Relaxed structures from a DFT study of the reaction O-H* + O-ZrCl3* → (O)2ZrCl2* + HCl (later ligand exchange; following O-H* + ZrCl4 → O-ZrCl3* + HCl; the grafted Zr is bonded to one O and two OH of the surface) on hydroxylated α-Al2O3(0001), with 15.3 bridging OH per nm²

They can include metastable forms and reference structures, such as a clean host or a free molecule. Learned potentials proposed many of the starting structures, and made any amorphous part.

A slab (Al49Cl2H19O84Zr), relaxed in r2SCAN+rVV10 with the first 35 atoms held:
155
Lattice="12.5758 0 0 -6.2879 10.891 0 0 0 22.5" pbc="T T F"
Al 0.001 0 6
Al 8.085 1.556 6
Al 3.594 3.112 6
Al -0.897 4.668 6
Al 7.187 6.224 6
Al 2.696 7.78 6
Al -1.796 9.335 6
O 11.002 0.59 6.137
O 1.299 1.069 6.137
O 3.871 1.453 6.137
O 6.511 2.146 6.137
O 9.383 2.625 6.137
O -0.621 3.009 6.137
O 2.019 3.702 6.137
O 4.892 4.181 6.137
O 7.464 4.565 6.137
O -2.472 5.258 6.137
O 0.401 5.737 6.137
O 2.972 6.121 6.137
O 5.612 6.814 6.137
O -4.091 7.293 6.137
O -1.519 7.677 6.137
O 1.121 8.369 6.137
O 3.994 8.848 6.137
O 6.565 9.233 6.137
O -3.37 9.925 6.137
O -0.498 10.404 6.137
O 2.074 10.789 6.137
Al 5.391 1.038 7.002
Al 0.899 2.594 7.002
Al 8.984 4.149 7.002
Al 4.492 5.705 7.002
Al 0.001 7.261 7.002
Al -4.49 8.817 7.002
Al 3.594 10.373 7.002
Al 2.696 0.519 7.279
Al 10.78 2.073 7.281
Al 6.289 3.632 7.28
Al 1.797 5.19 7.282
Al -2.694 6.743 7.279
Al 5.388 8.298 7.282
Al 0.9 9.853 7.282
O 4.274 0.067 8.282
O 6.789 0.56 8.277
O 9.602 0.933 8.278
O -0.213 1.62 8.282
O 2.296 2.115 8.281
O 5.103 2.488 8.278
O 7.869 3.178 8.278
O 10.382 3.672 8.276
O 0.615 4.043 8.281
O 3.374 4.734 8.279
O 5.891 5.226 8.275
O 8.699 5.601 8.277
O -1.114 6.291 8.277
O 1.398 6.782 8.28
O 4.207 7.156 8.28
O 6.973 7.845 8.281
O -3.091 8.336 8.277
O -0.286 8.712 8.276
O 2.482 9.402 8.279
O 4.995 9.895 8.28
O -4.773 10.269 8.281
Al 8.089 1.555 9.149
Al 3.591 3.116 9.142
Al -0.898 4.672 9.139
Al 7.186 6.219 9.147
Al -1.792 9.33 9.148
Al -6.286 10.888 9.15
Al 2.694 7.779 9.164
Al 5.39 1.039 9.609
Al 0.898 2.601 9.616
Al 8.985 4.152 9.61
Al 4.482 5.714 9.614
Al 0.004 7.262 9.619
Al -4.494 8.808 9.608
Al 3.592 10.368 9.614
O 4.717 4.075 10.449
O 8.364 0.129 10.459
O 11.195 0.477 10.477
O 1.117 0.969 10.479
O 3.862 1.681 10.47
O 6.692 2.037 10.464
O 9.193 2.516 10.455
O -0.636 3.214 10.457
O 2.201 3.591 10.486
O 7.47 4.79 10.465
O -2.287 5.159 10.46
O 0.207 5.624 10.467
O 2.97 6.344 10.468
O 5.801 6.702 10.461
O 8.306 7.186 10.472
O -1.516 7.892 10.477
O 1.305 8.276 10.451
O 3.811 8.744 10.468
O 6.568 9.454 10.467
O -3.18 9.801 10.456
O -0.682 10.299 10.461
Al 2.705 0.491 11.342
Al 10.763 2.059 11.383
Al 6.296 3.632 11.388
Al -2.691 6.739 11.4
Al 5.384 8.288 11.403
Al 0.912 9.862 11.386
Al 1.796 5.214 11.459
Al 8.06 1.582 11.721
Al 3.605 3.169 11.692
Al -0.889 4.669 11.684
Al 7.159 6.241 11.711
Al 2.668 7.795 11.745
Al -1.795 9.351 11.721
Al 6.274 10.886 11.725
O -2.033 3.549 12.542
O 4.068 0.008 12.595
O 6.931 0.459 12.6
H 4.838 0.603 12.622
O 9.598 1.111 12.572
O 5.112 2.655 12.561
O 7.662 3.106 12.619
H 8.395 3.741 12.636
O 0.629 4.228 12.607
O 3.177 4.645 12.621
O 6.036 5.112 12.596
O 8.688 5.791 12.619
O -1.283 6.186 12.61
O 1.559 6.674 12.603
O 4.216 7.316 12.56
O 6.772 7.761 12.624
O -2.932 8.231 12.616
H 7.519 8.381 12.638
O -0.257 8.902 12.578
O 2.276 9.337 12.614
O 5.148 9.769 12.611
H 3.033 9.945 12.646
O -4.743 10.47 12.563
O -0.414 1.505 12.662
O 2.476 2.048 12.682
H 3.886 5.301 12.714
H 0.646 6.982 12.694
H 7.298 0.191 13.446
H 2.985 1.636 13.402
H 6.399 4.842 13.443
H 9.77 1.336 13.487
H 5.262 2.904 13.473
H 10.522 3.485 13.506
H -1.535 5.972 13.512
H 8.685 6.203 13.486
H 4.334 7.496 13.493
H -2.572 8.055 13.487
H -0.098 9.172 13.482
H 5.487 9.495 13.467
H -4.533 10.618 13.49
Zr 0.621 2.682 13.753
Cl -1.009 3.467 15.445
Cl 1.91 1.418 15.485

A slab (Al49Cl2H19O84Zr), relaxed in r2SCAN+rVV10 with the first 35 atoms held:
155
Lattice="12.5758 0 0 -6.2879 10.891 0 0 0 22.5" pbc="T T F"
Al 0.001 0 6
Al 8.085 1.556 6
Al 3.594 3.112 6
Al -0.897 4.668 6
Al 7.187 6.224 6
Al 2.696 7.78 6
Al -1.796 9.335 6
O 11.002 0.59 6.137
O 1.299 1.069 6.137
O 3.871 1.453 6.137
O 6.511 2.146 6.137
O 9.383 2.625 6.137
O -0.621 3.009 6.137
O 2.019 3.702 6.137
O 4.892 4.181 6.137
O 7.464 4.565 6.137
O -2.472 5.258 6.137
O 0.401 5.737 6.137
O 2.972 6.121 6.137
O 5.612 6.814 6.137
O -4.091 7.293 6.137
O -1.519 7.677 6.137
O 1.121 8.369 6.137
O 3.994 8.848 6.137
O 6.565 9.233 6.137
O -3.37 9.925 6.137
O -0.498 10.404 6.137
O 2.074 10.789 6.137
Al 5.391 1.038 7.002
Al 0.899 2.594 7.002
Al 8.984 4.149 7.002
Al 4.492 5.705 7.002
Al 0.001 7.261 7.002
Al -4.49 8.817 7.002
Al 3.594 10.373 7.002
Al 2.698 0.518 7.279
Al 10.78 2.075 7.28
Al 6.288 3.632 7.281
Al 1.797 5.189 7.281
Al -2.695 6.744 7.279
Al 5.389 8.297 7.285
Al 0.9 9.853 7.282
O 4.279 0.064 8.275
O 6.794 0.56 8.277
O 9.605 0.935 8.284
O -0.216 1.619 8.284
O 2.294 2.112 8.277
O 5.107 2.488 8.276
O 7.869 3.179 8.28
O 10.381 3.672 8.277
O 0.611 4.043 8.276
O 3.377 4.732 8.276
O 5.889 5.224 8.281
O 8.695 5.601 8.28
O -1.119 6.291 8.274
O 1.399 6.781 8.281
O 4.206 7.156 8.281
O 6.97 7.846 8.281
O -3.092 8.335 8.276
O -0.286 8.71 8.276
O 2.484 9.403 8.28
O 4.995 9.9 8.287
O -4.772 10.267 8.279
Al 8.088 1.555 9.149
Al 3.591 3.112 9.137
Al -0.901 4.673 9.134
Al -1.796 9.334 9.149
Al -6.278 10.889 9.148
Al 7.181 6.223 9.152
Al 2.697 7.779 9.163
Al 5.397 1.033 9.61
Al 0.901 2.592 9.614
Al 8.97 4.156 9.609
Al 4.485 5.7 9.623
Al 0 7.27 9.613
Al -4.487 8.813 9.612
Al 3.599 10.371 9.618
O 3.867 1.66 10.445
O 8.377 0.13 10.468
O 11.192 0.487 10.508
O 1.107 0.955 10.475
O 6.698 2.034 10.467
O 9.196 2.525 10.458
O -0.63 3.214 10.462
O 2.198 3.599 10.455
O 4.702 4.065 10.471
O 7.459 4.787 10.474
O -2.301 5.149 10.468
O 0.19 5.629 10.452
O 2.974 6.332 10.474
O 5.795 6.699 10.465
O 8.297 7.186 10.471
O -1.518 7.888 10.471
O 1.312 8.27 10.452
O 3.815 8.743 10.47
O 6.563 9.451 10.463
O -3.174 9.804 10.456
O -0.669 10.292 10.456
Al 2.716 0.497 11.402
Al 10.762 2.088 11.365
Al 6.289 3.624 11.416
Al 1.772 5.214 11.398
Al -2.706 6.745 11.398
Al 5.383 8.289 11.402
Al 0.919 9.858 11.391
Al 8.067 1.576 11.718
Al 3.6 3.074 11.678
Al -0.921 4.671 11.687
Al 7.143 6.232 11.72
Al 2.676 7.789 11.748
Al -1.782 9.343 11.715
Al -6.267 10.881 11.711
O 6.954 0.449 12.607
O 9.623 1.143 12.614
O 2.456 1.96 12.583
O 5.117 2.641 12.558
O 7.674 3.095 12.626
O -2.032 3.541 12.589
O 0.574 4.3 12.602
O 6.021 5.104 12.613
O 8.676 5.797 12.624
O -1.305 6.196 12.606
O 1.58 6.654 12.593
O 4.221 7.323 12.566
O 6.765 7.764 12.624
O -2.929 8.227 12.612
H 7.513 8.385 12.63
O -0.242 8.884 12.572
O 2.285 9.329 12.619
O 5.166 9.796 12.631
O -4.738 10.396 12.559
O -2.21 10.849 12.609
H 4.792 0.609 12.695
O -0.289 1.537 12.704
H 8.412 3.725 12.663
O 3.047 4.503 12.662
H 0.669 6.957 12.714
H 3.045 9.928 12.674
H 3.719 5.121 12.982
H 5.543 9.463 13.45
H 7.326 0.179 13.45
H 11.765 1.305 13.486
H 9.616 1.551 13.484
H 5.184 2.815 13.498
H -1.749 3.357 13.496
H 6.374 4.829 13.463
H -1.607 5.966 13.487
H 8.663 6.222 13.484
H 4.339 7.504 13.498
H -2.551 8.044 13.474
H -0.098 9.174 13.473
H -4.452 10.59 13.452
Zr 1.322 2.984 13.759
Cl -0.608 2.626 15.374
Cl 2.832 3.391 15.623
